First-principles data

LiCoC4O4 in P-43m, at 8 GPa; EV93; calculated direct band gap: 4.281 eV
Sb4Se3 in R-3m, under biaxial strain of +1.5% in the (0001) plane; HSE06+D3(BJ) (remark: doubtful: the gap is so narrow that the bands may be crossed or inverted); calculated direct band gap: 0.098 eV